{"compound": "FeB-type SiZr", "system": "(001)-plane biaxial strain: +1.5%", "method": "r2SCAN", "density of states within about 0.2 eV of the Fermi level [states/eV per atom]": 0.242, "energy relative to the unstrained cell [meV/atom]": 7.559, "mean in-plane stress, positive in tension [GPa]": 4.438}
{"compound": "IrCu", "space_group": "P4/mmm", "method": "SCAN", "density of states within about 0.2 eV of the Fermi level [states/eV per atom]": 1.413, "mean Fermi velocity [10⁵ m/s]": 3.679}
{"compound": "Hf2S", "space_group": "P6_3/mmc, No. 194", "system": "under 4 GPa", "method": "PBEsol", "remark": "doubtful: the average over energy may be far from the value at the Fermi level itself, and can even change the other way", "density of states within about 0.2 eV of the Fermi level [states/eV per atom]": 0.407}
{"compound": "InAs", "space_group": "Pmmn", "method": "LDA", "density of states within about 0.2 eV of the Fermi level [states/eV per atom]": 0.368}
{"compound": "GePtRuSi", "space_group": "P4mm, No. 99", "method": "PBEsol", "density of states within about 0.2 eV of the Fermi level [states/eV per atom]": 0.405, "mean Fermi velocity [10⁵ m/s]": 4.466}
{"compound": "η-AuSn4", "space_group": "Ccce, No. 68", "system": "(001)-plane biaxial strain: -2.25%", "method": "PBE+D3(BJ)", "density of states within about 0.2 eV of the Fermi level [states/eV per atom]": 0.452, "mean in-plane stress, positive in tension [GPa]": -2.365}
{"compound": "C2GeSi2Sn", "space_group": "Cm, No. 8", "system": "under uniaxial strain of +1% in the [010] direction", "method": "r2SCAN", "density of states within about 0.2 eV of the Fermi level [states/eV per atom]": 0.034, "energy relative to the unstrained cell [meV/atom]": 0.912, "uniaxial stress, positive in tension [GPa]": 2.047}
{"compound": "HfMnV", "space_group": "Imma, No. 74", "system": "+2% [001] uniaxial strain, lateral dimensions fixed", "method": "PBE", "density of states within about 0.2 eV of the Fermi level [states/eV per atom]": 0.656, "energy relative to the unstrained cell [meV/atom]": 4.666, "uniaxial stress, positive in tension [GPa]": 4.977}
{"compound": "S5Ta2", "space_group": "Cmmm, No. 65", "system": "under 3 GPa", "method": "AM05", "density of states within about 0.2 eV of the Fermi level [states/eV per atom]": 0.528}
{"compound": "Mn2STe", "space_group": "P-6m2, No. 187", "system": "[11-20]–[0001] shear strain: +1.2%", "method": "PBE", "remark": "doubtful", "density of states within about 0.2 eV of the Fermi level [states/eV per atom]": 0.138}
{"compound": "rock-salt LaP", "space_group": "Fm-3m, No. 225", "system": "(001)-plane biaxial strain: +3%", "method": "r2SCAN", "remark": "doubtful", "density of states within about 0.2 eV of the Fermi level [states/eV per atom]": 0.053}
{"compound": "GePtSiV", "space_group": "Pm, No. 6", "system": "(001)-plane biaxial strain: +3%", "method": "LDA", "density of states within about 0.2 eV of the Fermi level [states/eV per atom]": 0.681}
{"compound": "rhombohedral Sb", "space_group": "R-3m", "system": "+1.5% uniaxial strain along [0001]", "method": "PBEsol", "remark": "doubtful: the k-mesh, or the interpolation on it, may be too coarse", "density of states within about 0.2 eV of the Fermi level [states/eV per atom]": 0.097}
{"compound": "AlTa3", "space_group": "R-3m, No. 166", "method": "BLYP", "density of states within about 0.2 eV of the Fermi level [states/eV per atom]": 0.827, "mean Fermi velocity [10⁵ m/s]": 4.496}
{"compound": "Sb2Se", "space_group": "P4/nmm, No. 129", "method": "PBE+D3(BJ)", "density of states within about 0.2 eV of the Fermi level [states/eV per atom]": 0.426, "elastic constant C11 [GPa]": 100.9, "elastic constant C12 [GPa]": 25.21, "elastic constant C13 [GPa]": 20.98, "elastic constant C33 [GPa]": 36.35, "elastic constant C44 [GPa]": -4.47}
{"compound": "rock-salt NSc", "method": "PBEsol+SOC", "density of states within about 0.2 eV of the Fermi level [states/eV per atom]": 0.026}